Computed values

Calculations on PdCo3SiGe3 (space group Cm) (ε_biax = -0.8% in the (100) plane) with r²SCAN+rVV10 yield an electronic DOS in a window of about ±0.2 eV centered on the Fermi energy of 0.494 states/eV per atom, an elastic strain energy of 1.091 meV/atom and a ⟨σ∥⟩ (tension positive) of -1.767 GPa.
Calculations on CdHgSTe (space group P3m1) (ε_biax = +0.5% in the (11-20) plane) with DFT (LDA) yield a lowest optical phonon frequency at Γ (imaginary shown as negative) of 23.75 cm⁻¹.
Calculations on CoIrAgCu (space group Pmm2) with PBEsol+SOC yield an electronic DOS in a window of about ±0.2 eV centered on the Fermi energy of 1.147 states/eV per atom, a maximum spin magnetic moment on a single atom of 1.579 Bohr magnetons and a max. abs. orbital moment on a single atom of 0.136 Bohr magnetons.
With DFT-PBEsol, we obtain for Ca2ZrTaO6 (space group Fm-3m) a calculated Eg of 0.00 eV.
Calculations on NbMoSe4 (space group R3m) (at 1.5 GPa) with vdW-DF2 yield a calculated Eg of 0.00 eV.
Calculations on Cd2ZnS2Te (space group P3m1) ([1-100] axis strained uniaxially by -1.5%) with DFT (LDA) yield an atomic volume of 24.4 A^3/atom.
With DFT (r2SCAN), we obtain for Pb2HgSnTeSe3 (space group Pm) (at 3 GPa) an electronic DOS in a window of about ±0.2 eV centered on the Fermi energy of 0.141 states/eV per atom.
Calculations on C6NH6Br3 (space group P2_1/m) (ε_biax = -2% in the (001) plane) with HSE06@PBE yield a calculated minimum direct band gap of 4.443 eV.
Calculations on InB3N4 (space group Amm2) (ε_biax = +1.5% in the (010) plane) with B1WC yield a calculated minimum direct band gap of 2.195 eV.
Calculations on W3MoO12 (space group I4mm) with DFT-PBEsol yield a formation enthalpy of -2.15 eV atom⁻¹.
Calculations on Co8Mn3FeGa4 (space group Pm-3m) with hybrid DFT (HSE06) yield a calculated Eg of 0.00 eV.
Calculations on CS2 (space group P42/mnm) (+0.75% biaxial strain in the (001) plane) with PET-OMAD-S+D3(BJ) (machine-learned potential) (remark: doubtful: it relaxed to a cell whose proportions differ from the given one's by over 8%) yield an atomic volume of 24.2 A^3/atom.